Calculated properties

| crystal | symmetry | system | functional | remark | substitutional energy [eV] |
|---|---|---|---|---|---|
| rhombohedral Al4 As3 Ga3 P4 | R3m | point defect Te_P (site 2 of 4), 1 out of 12 | HSE06 | doubtful: it includes the strain energy of another functional's geometry | 1.56 |
| cubic Hf1 O6 Ra1 Sn1 Sr1 | F-43m | point defect Ba_Ra, 1 out of 4 | TM | doubtful: it includes the strain energy of another functional's geometry | -0.47 |
| cubic Ni1 Ti2 | Fd-3m | point defect La_Ti (14-fold site), 1 out of 16 | N12 | doubtful: it includes the strain energy of another functional's geometry | 1.50 |
| tetragonal strontium orthostannate | P4_2/ncm | point defect P_O (site 2 of 3), 1 out of 16 | SevenNet-l3i5 (machine-learned potential) | - | 5.65 |
| tetragonal Al2 C1 Mn2 Y1 | P4/mmm | point defect N_C, 1 out of 4 | HSE06 | doubtful | -2.71 |
| rhombohedral Mg1 Pb1 Se2 | R3m | point defect Al_Mg, 1 out of 7 | PBEsol | - | 1.18 |
| monoclinic Ge3 Si1 Sn3 | Cm | point defect In_Sn (site 5 of 6), 1 out of 18 | vdW-DF3-opt1 | doubtful: it includes the strain energy of another functional's geometry | 0.10 |
| cubic Co4 Nb1 Sc1 | F-43m | point defect Zn_Co, 1 out of 16 | r2SCAN+rVV10 | - | -0.08 |
| trigonal tellurium | P3_121 | point defect In_Te, 1 out of 27 | r²SCAN | - | 0.07 |
| L12 MnPt3 | Pm-3m | Pd substituting for Mn, 1 in 8 | r²SCAN | doubtful | 2.03 |
| trigonal Ag2 Cu1 | P3m1 | point defect Cd_Ag (site 3 of 6), 1 out of 24 | r²SCAN | - | -0.19 |
| rock salt niobium carbide | Fm-3m | point defect Fe_Nb, 1 out of 27 | PBEsol | doubtful | 3.21 |
| Nb3WSi2C6 | P3m1 | Hf substituting for Nb (site 1 of 3), 1 in 9 | HSE06 | doubtful: it includes the strain energy of another functional's geometry | -0.53 |
| tetragonal Ni6 Pd1 Pt1 | P4/mmm | point defect Co_Pd, 1 out of 4 | r²SCAN | - | -0.08 |
| tetragonal Au1 Cu1 In1 | I4mm | point defect Zn_Cu, 1 out of 9 | MACE-MPA-0 (machine-learned potential) | - | -0.10 |
| La8As3PS4 | R-3m | N substituting for S (site 2 of 2), 1 in 8 | HSE06 | doubtful: it includes the strain energy of another functional's geometry | 2.89 |